Formula; System; Method; Remark; Transition level (+1/−1) below Ec [eV]
F on O's site in amorphous In-Ga oxide (In:Ga = 2:1); at an O site originally bonded to Ga at 1.84 Å, In at 2.11 Å, In at 2.20 Å; HSE06; "a learned potential made the glass; not checked against measurements; one site in one model"; -0.97